DFT results

## tetragonal Zn4CsAs3 in P4/mmm, neutral arsenic vacancy (4-fold site), pure-element reservoirs, 32-atom supercell
r2SCAN meta-GGA results
formation energy: 2.31 eV

## V2Ru3In in P4/mmm, neutral V-on-In antisite, 24-atom cell, from the pure elements
DFT (PBEsol) results
formation energy: 0.58 eV

## tetragonal Ti5Ba2O9 in P4/mmm, neutral oxygen vacancy (site 3 of 4), pure-element reservoirs, 32-atom supercell
DFT (PBEsol) results
formation energy: 5.32 eV

## hexagonal Ga5Mn6 in P6_3/mmc, neutral gallium vacancy (next to 2 Ga and 6 Mn), 44-atom simulation cell, Ga-rich chemical potentials
DFT (PBEsol) results
formation energy: 1.23 eV